RPBE//r²SCAN+rVV10 predicts that the reaction PH3(g) → PH2* + H* (dissociative adsorption) at the two atoms of one dimer (bare Si and bare Si) on clean Si(001)-2×1, strained by −1.5% in its plane (2.29 nm² cell) (remark: not checked against measurements) has an adsorption energy before reaction (negative if bound) of -0.69 eV and a reaction energy (from the separated reactants to the product) of -1.70 eV.

rev-vdW-DF2//r²SCAN+rVV10 predicts that the etch step (*O)3Si(OH) + HCl(g) → (*O)2SiCl(OH) + *OH (HCl breaking the Si-O back bond) on amorphous SiO2 with 2.1 OSiMe3 and 2.1 OH per nm² (at the Si that starts bonded to O at 1.61, O at 1.61, O at 1.62 and O at 1.65 Å, whose 1.65 Å bond breaks, 1.45 nm² cell) (remark: not checked against measurements; one patch of a glass that a learned potential made; one site of one small amorphous model; the reference surface relaxed to a lower form) has an adsorption energy before reaction (negative if bound) of -0.30 eV, a reaction energy (from the separated reactants to the product) of 1.37 eV and a reaction energy (from the separated reactants to the product, at the best site found) of -0.14 eV.